{"compound": "rhombohedral YLuSe2F2", "space_group": "R-3m, no. 166", "system": "Hf substituting for Lu (Hf_Lu), sublattice concentration 1/4", "method": "PBE", "a-axis length [Å]": 3.998, "lattice parameter c [Å]": 26.75, "average bond length at the dopant site (6 nearest neighbors) [Å]": 2.720, "atomic volume change ΔΩ/Ω_0 [%]": -1.896}
{"compound": "GaSb(110) surface", "system": "film thickness 13.0 Å", "method": "HSE06", "ionization potential [eV]": 4.86, "observed": "ionisation energy = 4.76 eV (single crystal, (110) face, photoelectric threshold)"}
{"compound": "θ-Al2O3", "method": "PBE", "mean nearest-neighbour (NN) distance of aluminum for a coordination number of 4 [Å]": 1.844}
{"compound": "rhombohedral GeSb2SeTe3", "space_group": "R3m, no. 160", "system": "2D slab, 1 monolayer", "method": "rev-vdW-DF2", "mean nearest-neighbour (NN) spacing [Å]": 2.925, "vertical distance between the top and bottom atoms [Å]": 10.87, "a-axis length [Å]": 4.180}
{"compound": "tetragonal IrAgCuAl9", "space_group": "P4mm, no. 99", "system": "neutral missing Al atom (v_Al) (next to 8 Al and 4 Ir), calculated in a cell of 24 atoms", "method": "PBE", "density of states N(E) averaged over approximately E_F ± 0.4 eV [states/eV per atom]": 0.318}
{"compound": "monoclinic HfPt2SeS4Te", "space_group": "Cm, no. 8", "method": "optB88-vdW", "E_f [eV/atom]": -0.82}
{"compound": "tetragonal WGeSi", "space_group": "P4/nmm, no. 129", "method": "AM05", "density of states N(E) averaged over approximately E_F ± 0.4 eV [states/eV per atom]": 0.201}
{"compound": "nickeline (NiAs)", "space_group": "P63/mmc", "system": "(11-20) surface, 5.4 Å film", "method": "PBEsol", "WF [eV]": 4.88}